Computed values

With HSE12s, we obtain for NiAs-type NbS (space group P63/mmc) a calculated band gap E_g of 0.00 eV.

Calculations on a sheet of Ge4SSe3 (space group P21/m) (2 layers) with rVV10 yield an avg. NN distance r_NN of 2.552 Å, a z_max − z_min of the atomic positions of 8.206 Å and an average spacing between neighboring layers of 5.537 Å.

With DFT (r2SCAN), we obtain for the (110) facet of MgTiAu4 (space group P4/mmm) (9.6 Å thick) a surface energy γ of 1.09 J m-2.

With DFT-PBEsol, we obtain for CSn3 (space group Pmmn) a V/N of 24.5 Å3/atom.

Calculations on Sr2MnPt3Si4 (space group P-4m2) with TM yield a N(E) within ~0.4 eV of E_F of 0.504 states/eV per atom, a spin polarization around the Fermi energy of -1.56 % and a largest on-site spin moment of 3.100 Bohr magnetons.

With DFT (r2SCAN), we obtain for Sb substituting for Au in CrMn2AuN (space group P2) (1 in 6) a N(E) within ~0.4 eV of E_F of 0.415 states/eV per atom, a net spin magnetisation per cell of 0.045 Bohr magnetons and a largest on-site spin moment of 3.601 Bohr magnetons.

Calculations on NaYTl2Cl6 (space group R-3) with DFT-PBEsol yield a bulk modulus B of 17 GPa.

Calculations on CrPd6In (space group Pmmm) with DFT-PBEsol yield a N(E) within ~0.4 eV of E_F of 0.934 states/eV per atom and a largest on-site spin moment of 2.790 Bohr magnetons.